BaIrNiSi2(100) (space group I-4m2), 8.0 Å film | LDA (remark: doubtful: it includes the strain energy of another functional's geometry) | specific surface energy: 1.2 J/m^2
ZnCd3Hg2S4Se2 (space group P1) | PBEsol | enthalpy of formation: -0.5 eV/atom
Ta3NbP4 (space group Cm) | PET-OMAD-S (machine-learned potential) | polycrystalline transverse sound velocity: 3.134 km/s | Debye temperature derived from elastic moduli: 419.9 K
baddeleyite (ZrO2), rhodium-on-zirconium substitution, 1 in 8 | PBEsol | cell parameter a: 5.123 Å | lattice constant b: 5.133 Å | unit cell dimension c: 5.328 Å | average distance from the impurity site to the 7 nearest atoms: 2.146 Å | relative variation of the volume per atom: -0.699 %
Co2Ga2Ge (space group P-3m1) | MACE-MPA-0 (machine-learned potential) (remark: without LO-TO splitting) | highest phonon wavenumber at q = 0 (without LO–TO splitting): 246 cm⁻¹
Ag7Cu (space group Cmmm), (100) surface, 11.7 Å film | r2SCAN | specific surface energy: 1.1 J/m^2
Sr2Rh4CuSb3 (space group C222), gold-on-rhodium substitution (site 1 of 3), 1 in 12 | HISS | N(E) within ~0.4 eV of EF: 0.435 states/eV per atom
o-MAX TiMo2AlC2 | HSE06 (remark: doubtful: the average over energy may be far from the value at the Fermi level itself, and can even change the other way) | N(E) within ~0.4 eV of EF: 0.356 states/eV per atom